Computed values

TiTa2Mo (space group Fm-3m) by BEEF-vdW => density of states within about 0.2 eV of the Fermi level 1.538 states/eV per atom, mean Fermi velocity 4.308 10⁵ m/s, shear modulus (Hill average) 58.92 GPa, Young's modulus (Hill average) 159.9 GPa, elastic constant C11 258.8 GPa, elastic constant C12 150.7 GPa